First-principles data

crystal	symmetry	case	method	remark	result
second intermediate formed when H2O2, without breaking its O-O bond, cleaves the Nb-O bond of NbO(OH)2-ONbO(OH)2 (cluster model of Nb2O5) in water	-	3 further explicit waters, etchant at 1 mol/L, a path on which the metal first binds the new group; at this point: with the bond whole and a new group other than water on the metal	B3LYP-D4/C-PCM	-	Nb–O distance to the leaving group 2.342 angstrom
dissociation of SiCl2F* into SiClF* and Cl* on the Si-terminated HfSi(210) surface (lattice parameters b < c < a)	-	-	optB88-vdW//rev-vdW-DF2	not checked against measurements	ΔE_rxn (species adsorbed separately) -0.08 eV
reaction Ru(CH3CH)Cp(CO)2* → RuCp(CO)2* + CH3CH* on Ru(10-15)	-	-	harmonic transition-state theory on rev-vdW-DF2	this method missed its lab check on barriers; an adsorbate's ring lies on the surface, and has nearly left its metal	lg(k_rev/s⁻¹) at 300 °C, site-normalised, unit coverages -0.5
(111) surface of TiN with a full NH overlayer where the next nitrogen layer would lie	-	surface N atom (bonded to H and 3 Ti, and to Al of the adsorbate; 0.2 Å above the adsorbate-free surface's top heavy atom) beside the adsorbed product of the step N-H* + AlMe3 → N-AlMe2* + CH4, coverage = 1.08/nm2	r²SCAN on r²SCAN+rVV10 geometries	an idealized termination; the product may have lower forms	ground-state q_Bader(N) -1.69 e; Bader charge on N in the core-hole state, including the charge of the hole -1.46 e
a-InGaZnO (In:Ga:Zn = 3:1:2)	-	Zn atom (bonded to 4 O and 1 H; to 4 O without the defect; 2.05 Å from the defect) at an O vacancy holding one H (charge -1; as H on metal; the missing O was bonded to 1 In and 3 Zn; nearest metals Zn at 1.7 Å, Zn at 1.9 Å, In at 2.0 Å, Zn at 2.1 Å and Zn at 3.3 Å)	HSE06 on r²SCAN geometries	such values missed their lab check; a learned potential made the glass; it may ionize in a larger cell; metals trap two of the electrons, and in HSE06 such forms are almost never as stable as charge +1	C_Q(⁶⁷Zn) 21.3 MHz
sapphire (alumina)	-	calcium dopant on an aluminum site (CaAl), charge +1, spin 1, about C1 symmetry, nucleus: O with 3 Al at 1.86 to 1.95 Å, 1 O at 2.14 Å and 1 Ca at 2.16 Å, 2.14 Å from the atom with the most spin	HSE06	-	¹⁷O principal hyperfine coupling constant (smallest in magnitude) 3.28 MHz; principal component of A(¹⁷O) with the second-largest magnitude 3.52 MHz; ¹⁷O principal hyperfine coupling constant (largest in magnitude) -105 MHz; core-polarization contribution to the ¹⁷O isotropic hyperfine coupling constant 30.2 MHz
Cu(Me-amd) adsorbed on Al-terminated θ-CuAl2(001) precovered with 15.7 Al per nm²	-	1.46 nm² cell, Me-amd: N,N'-dimethylacetamidinate	rev-vdW-DF2	this method missed its lab check on clean surfaces; the surface itself rearranges; an adsorbed state may be short-lived	energy of adsorption (negative = exothermic) -4.80 eV
reaction Sc(Me-amd)3(g) + SiH2Cl2(g) → ScSi(s) + 3 CH3NC(CH3)NCH2(g) + 3/2 H2(g) + 2 HCl(g)	-	Me-amd: N,N'-dimethylacetamidinate	optB88-vdW//rev-vdW-DF2	this method missed its lab check, putting depositions too far uphill	ΔE_elec of reaction 8.43 eV; free energy of reaction, ΔGr, at 200 °C and a partial pressure of 1 bar for each gas 4.86 eV; free energy of reaction, ΔGr, at 300 °C and a partial pressure of 1 bar for each gas 4.23 eV; free energy of reaction, ΔGr, at 400 °C and a partial pressure of 1 bar for each gas 3.59 eV
ordered AlSb0.75As0.25	P-43m, cubic	selenium dopant on an arsenic site (SeAs), chemically ordered alloy	HSE06	a further charge may be stable; this method missed its lab check	most positive thermodynamically stable charge state 1 e; lowest stable net charge 0.00 e
rutile (titanium dioxide)	-	gold dopant on a titanium site (AuTi), total magnetic moment 0 μB for q = +1 and 1 μB for q = 0	r2SCAN	one charge is never the lowest (negative U); depends on the cell's size; a lower state was found; from an extrapolated curve; such barriers missed their lab check, and real ones can be far lower	classical electron trapping barrier from configuration-coordinate potential energy curves, defect charge +1 before capture 0.02 eV
gas-phase ion-pair formation e⁻ + WO(NMe2) → WO⁻ + NMe2⁺ (rearranged) + e⁻	-	-	B2GP-PLYP-D3(BJ)//ωB97X-D3(BJ)	not checked against measurements	thermochemical threshold at 0 K 8.49 eV
intermediate of the gas-phase oxidative addition Rh(hfac)(CO) + HCl → RhH(hfac)Cl(CO)	-	singlet, with both the old and the new bonds; hfac: hexafluoroacetylacetonate	r²SCAN-D4//ωB97X-D3(BJ)	not checked against measurements	enthalpy relative to the separated reactants at 298 K -94.0 kJ/mol
cristobalite-like GeSe2	I-42d	Ag on Ge's site	r²SCAN+rVV10	this charge state isn't settled	d_min(Ag–Se), q = -3 2.61 angstrom; off-center displacement of Ag (charge state -3) 0.03 angstrom
Au (gold)	Fm-3m, cubic	Ti solute	PBEsol on r²SCAN geometries	the same calculation in r2SCAN missed its lab check on differences between solutes; a moment differs between the k-meshes; this route is in doubt	equilibrium Ea for diffusion via vacancies, from the ground-state site 1.93 eV
amorphous In-Zn oxide (In:Zn = 1:2)	-	O atom (bonded to 1 In and 2 Zn; to 1 In and 3 Zn without the defect; 1.48 Å from the defect) at interstitial H (charge +1; as a hydroxyl; nearest metals Zn at 2.3 Å, Zn at 2.4 Å, Zn at 2.5 Å, In at 2.6 Å and Zn at 2.7 Å)	r2SCAN	such values missed their lab check; a learned potential made the glass; includes a lasting rearrangement of the glass	C_Q (e²qQ/h) of ¹⁷O 2.86 MHz; EFG tensor asymmetry 0.47
the reaction CCHCHCHC* → CHCHCHC* + C* on Ru/Si-terminated CsCl-type RuSi(110) precovered with 14.4 Si per nm²	-	0.97 nm² cell	optB88-vdW//rev-vdW-DF2	the same calculation in rev-vdW-DF2 missed its lab check on clean surfaces' barriers; the barrier may be too high, as the path starts above the reactants' lowest state; the surface itself rearranges; the layer rearranges into a higher form than its reference, and a lower one may exist	transition-state destabilisation relative to the clean surface, both energies referenced to the gas (positive = less stable) -1.16 eV
polar orthorhombic (Pca21) HfO2 with Sr on 3.12% of the cation sites and Nb on 6.25% of the cation sites	-	stress-free, one quasi-random Hf29Nb2SrO64 cell	r²SCAN+rVV10	-	tr(ε^S)/3 (static, relative) 22.4; clamped static relative permittivity along a (long axis) 20.0; strain-clamped static dielectric constant εbb 24.6; low-frequency dielectric constant along [001], the polar axis, at constant strain 22.5
MgO	Fm-3m	B on Mg's site next to Ti on Mg's site, charge +2, spin 1/2, about C1 symmetry, nucleus: B with 3 O at 1.40 Å and 3 Mg at 2.43 Å, part of the defect, 3.67 Å from the atom with the most spin	HSE06	in a test radical the isotropic part was over 25% off the all-electron value	A(¹¹B) principal value (smallest in magnitude) -0.45 MHz; intermediate-magnitude principal value of the ¹¹B hyperfine tensor -0.50 MHz; largest-magnitude principal value of A(¹¹B) 1.03 MHz; core spin-polarisation contribution to the ¹¹B Fermi contact term 0.00 MHz
initially bare ZrN(100) with 7.2 N per nm² removed and 3 F put in place of each	-	removal of one surface atom as NF3(g), simulation cell with a 0.84 nm² cross-section parallel to the surface	RPBE//r²SCAN+rVV10	not checked against measurements; a rebuilt layer, which a real surface needn't reach; an upper bound; its electronic state is in doubt	E_rem, lowest value among the sites found, any ligands sourced from the surface 16.02 eV
Cl diffusion away from the bulk at the Si-terminated IrSi(011) surface	-	axes b < a < c, 1.3 Cl atoms/nm², from its most stable site 2.15 to 4.3 Å deep to that up to 2.15 Å deep	rev-vdW-DF2	not checked against measurements; a whole plane shifted sideways, so it may depend on the slab's size; metastable, as a structure with a displaced host atom lies lower; the saddle leads to a state with a displaced host atom; not the effective barrier, as the route passes a lower minimum that would trap the atom	ETS − EIS without zero-point energy 1.12 eV
amorphous In-Ga-Zn oxide (In:Ga:Zn = 2:3:1)	-	Ga atom (bonded to 4 O; 2.84 Å from the defect) at an O vacancy (charge 0; the missing O was bonded to 2 In and 1 Ga; nearest metals Ga at 1.5 Å, In at 1.7 Å, In at 2.5 Å, Ga at 2.8 Å and Zn at 3.1 Å)	HSE06 on r²SCAN geometries	such values missed their lab check; a learned potential made the glass	nuclear quadrupole coupling constant C_Q of ⁷¹Ga -5.2 MHz
alpha-gallium nitride	-	beryllium-phosphorus pair (BeGa–PN), charge 0, spin 1/2, about Cs symmetry, nucleus: N with 1 Be at 1.74 Å and 3 Ga at 1.94 to 1.97 Å, 3.02 Å from the atom with the most spin	HSE06	the sign means little, as η is near 1	¹⁴N NQCC -0.81 MHz; asymmetry parameter of the electric-field-gradient (EFG) tensor 0.98
attack of OH⁻(aq) that breaks the Hf–O bond of HfF3-OSi(OH)3 (a cluster representing hafnium silicate)	-	1 M etchant, +3 explicit H2O, hydrolytic cleavage	r²SCAN-D4/SMD//B3LYP-D4	this method missed its lab check; the change with temperature is unreliable; the metal has fewer neighbors than in many solids, so may react far more easily than its film; the metal may hold too few waters; ωB97M-V's barriers on metals are below measured ones; forms with a further bridge, which can be much lower, were left out	log10 of the per-bond transition state theory rate in s⁻¹ at 80 °C in 1 M etchant 6.0
boron and gadolinium co-doped zinc blende AlN, 8.33 at.% B and 8.33 at.% Gd on the cation sublattice	-	zero stress, one Al40B4Gd4N48 special quasirandom structure (SQS)	r²SCAN+rVV10	-	effective CN of N 3.6; mean bond length around N 1.864 angstrom
amorphous SiO2 of ordinary density, built by bond switching	-	one Xe atom, at one cell's bottleneck, in a ring of 10 Si and 10 O atoms, centred 2.56 Å from the nearest atom of the undisturbed glass, closest contact Xe to O 2.92 Å	transition-state theory on r²SCAN+rVV10	not checked against measurements; the glass is a bond-switching model; uncertain by an order of magnitude or more; a real film may be far more permeable	log_10 of the 25 °C dilute-gas permeability through that cell, expressed in mol s⁻¹ m⁻¹ Pa⁻¹ -36.5; log_10 of the 200 °C dilute-gas permeability through that cell, expressed in mol s⁻¹ m⁻¹ Pa⁻¹ -28.4; log_10 of the 400 °C dilute-gas permeability through that cell, expressed in mol s⁻¹ m⁻¹ Pa⁻¹ -24.2; log_10 of the 900 °C dilute-gas permeability through that cell, expressed in mol s⁻¹ m⁻¹ Pa⁻¹ -20.0
zincite (zinc oxide)	-	antimony dopant on a zinc site (SbZn), total spin moment of 0 μB in the +3 charge state and 1 μB in the +2 charge state, with a metastable structure in the +2 charge state	DD-r²SCAN	one charge is never the lowest (negative U); from an extrapolated curve; such values missed their lab check	relaxation energy in charge state +2, from the equilibrium geometry of charge state +3 0.76 eV; electron–phonon coupling strength (Huang–Rhys factor) in charge state +2, from the geometry of charge state +3 17
BN (boron nitride)	P63/mmc, hexagonal	layered hexagonal polymorph under tensile loading along [10-10], other stresses relaxed	optB88-vdW	-	true tensile stress at 1% strain 8.17 GPa; true tensile stress at 2.5% strain 19.9 GPa; true tensile stress at 5% strain 37.8 GPa; true tensile stress at 7.5% strain 53.3 GPa; true tensile stress at 10% strain 66.7 GPa; true tensile stress at 12.5% strain 76.4 GPa
reaction SiCH3* + H* → CH4* + Si* on Pt(111)	-	-	RPBE//rev-vdW-DF2	not checked against measurements	ΔE_rxn (species adsorbed separately) 0.70 eV
OH-terminated m-HfO2(-111) (terminal OH: 2.3 nm⁻², bridging OH: 2.3 nm⁻²)	-	Cl atom (bonded to Al, and to Hf of the surface) of intact adsorbed AlMeCl2, coverage = 0.76/nm2	r²SCAN+rVV10	a bond of the surface opens	internuclear distance of the chlorine-aluminum bond 2.34 angstrom; adsorbate–surface Cl–Hf bond length 2.58 angstrom; height above the topmost non-hydrogen atom of the adsorbate-free surface 1.0 angstrom
reaction Ir(C2H4)2(Cp)* → Ir(C2H4)2* + (Cp)* on Ir(111) precovered with 1.2 (Cp) per nm²	-	1.61 nm² of surface per periodic cell	harmonic transition-state theory on RPBE//rev-vdW-DF2	any barrier to entering the layer is left out; DFT didn't follow the whole path; may be too fast, as any rise to the separated fragments isn't counted	log10 of the reactive sticking coefficient at 300 °C, neglecting site blocking by the layer -23.1
H/Ge(100)-(2×1) (1 ML, one H per dimer atom)	-	O atom (in C4H10AlO; bonded to C and Al) of the adsorbed product of the step Ge-H* + AlMe2(OiPr) → Ge-AlMe(OiPr)* + CH4, coverage = 0.78/nm2	r²SCAN+rVV10	the product may have lower forms	internuclear distance of the oxygen-carbon bond 1.42 angstrom; internuclear distance of the oxygen-aluminum bond 1.69 angstrom; height above the topmost non-hydrogen atom of the adsorbate-free surface 3.5 angstrom
Al(dmap)(CH3) adsorbed on Al-terminated Ni2Al3(10-11)	-	dmap: 1-dimethylamino-2-propoxide	RPBE//rev-vdW-DF2	the same calculation in rev-vdW-DF2 missed its lab check	formation energy relative to Al(s), CH4(g), H2O(g), NH3(g) and H2(g) 4.60 eV